Simulation summary

Crystal	Symmetry	Case	Method	Remark	HSE06 ΔE_ads(H) [eV]
chalcopyrite BeSiAs2(110) surface	-	slab: large	the study of adsorption in HSE06 (starting from r2SCAN's structures)	-	-0.37
LiCu3BeSi2SeS6(010) surface	Cc	slab: large	the study of adsorption in HSE06 (starting from r2SCAN's structures)	at this coverage	-0.07